DFT results

Task: estimate the PBEsol result for rhombohedral HoAu3Al7 in No. 167.
Answer: formation energy per atom -0.55 eV/atom

Task: estimate the PBEsol result for hexagonal Lu2Se in No. 194.
Answer: formation energy per atom -1.03 eV/atom

Q: What does r2SCAN+U give for monoclinic Na2CuF4 in No. 14?
A: The formation energy per atom is -2.54 eV/atom.

Q: What does r²SCAN give for tetragonal LiTi4N5 in No. 87?
A: The formation energy per atom is -1.79 eV/atom.

Task: estimate the r2SCAN+U result for triclinic NaRu2V3O12 in No. 2.
Answer: formation energy per atom -1.91 eV/atom

Q: What does r²SCAN give for BaGaBi2 in Cmcm?
A: The formation energy per atom is -0.52 eV/atom.

Q: What does r²SCAN give for tetragonal Ba5Ag2Bi in No. 140?
A: The formation energy per atom is -0.49 eV/atom.

Q: What does r²SCAN give for triclinic Y2CuGe4O12 in No. 2?
A: The formation energy per atom is -2.28 eV/atom.